First-principles data

compound & space group & theory & result \\
\hline
ordered Mg0.5Cd0.25Zn0.25Te0.75Se0.25 & Pmm2 & PBEsol+U & hole conductivity effective mass (directional harmonic mean) 0.548 m₀; mixing energy relative to Mg2CdZnTe4 and Mg2CdZnSe4 in the Pmm2 structure 12.99 meV atom⁻¹ \\
KIrTe2 & P63/mmc & r2SCAN meta-GGA & hole conductivity effective mass (directional harmonic mean) 0.714 m₀ \\